When an N atom (bonded to 2 C and Si, and to Si of the surface) of intact adsorbed SiMe3(NMe2) on bare β-Si3N4(0001) (coverage 0.67 per nm²) is calculated with PBEsol ΔSCF on r2SCAN+rVV10 geometries (remark: not checked against measurements; the surface is metastable, as it has a lower form; at best metastable, as a reacted form is lower), the XPS chemical shift of N 1s with respect to N bonded to 2 C and one Si in gaseous (dimethylamino)trimethylsilane is 1.98 eV. We ran PBEsol ΔSCF on r2SCAN+rVV10 geometries on an N atom (bonded to 2 C, and to Ru of the surface) of intact adsorbed 1,2,4-triazole on uncovered (0001) face of ruthenium (surface coverage 0.99 nm⁻²) (remark: not checked against measurements) and found that its core-level N 1s binding-energy shift (relative to N bonded to 2 C in gaseous triazole, after adding the adsorbate-free surface's work function) is -1.41 eV.